Within PBE0-D3(BJ) on r2SCAN+rVV10 geometries, one CO2 molecule in porous carbon-doped oxide (SiCOH) with a methyl-to-silicon ratio of 2:3 (Si27C18O45H54 supercell) (at the minimum-energy site of one simulation cell, centre 2.64 Å from the closest atom of the guest-free glass, closest contact O···H = 2.58 Å) (remark: not checked against measurements; the glass is a bond-switching model) is found to have a solution energy (relative to the free gas, negative if bound) of -0.34 eV.
B bound to the Ti vacancy in TiAl3 (titanium trialuminide) in No. 139 (B next to 5 Al and 3 Ti, host Al displaced off the lattice sites, including the vacancy's formation, B taken from α-rhombohedral B, removed Ti referred to the pure element) was studied in r²SCAN (remark: not checked against measurements; a site further from the vacancy may bind it more), where its solution energy E_sol excluding zero-point energy equals 3.57 eV.